Simulation summary

According to r²SCAN+rVV10, the band of the Si-O stretch of OH bonded to Si (3 modes per cell) at the reacting site before the step O-H* + SiMe3(NMe2) → O-SiMe3* + HNMe2 on α-quartz SiO2(0001) with 9.7 geminal silanols per nm² (1.4 nm² cell) (remark: such values missed their lab check in r2SCAN+rVV10; less sure, as it couples to atoms that were held) has a harmonic wavenumber of the lowest mode in the band of 908 cm-1, a harmonic wave number of the uppermost mode in the band of 947 cm-1, a harmonic wavenumber for polarization perpendicular to the surface of 936 cm-1 and a ν̃_harm for in-plane polarised light of 924 cm-1.
At the DFT-PBEsol level, the band of the bend of CH bonded to two C (mixed with the C-C stretch of CH bonded to two C; the 3rd highest in wavenumber of 7 such; 2 modes per cell) at the reacting site after the step Si-H* + CoCp2 → Si-C5H5* + CoH(C5H5) on Si(100)-(2×1):H with one H bonded to each Si of every dimer (1.2 nm² cell) (remark: not checked against measurements; the product may have lower forms) shows an integrated IR absorption intensity per cell, polarised along the surface normal of 3.3 km/mol.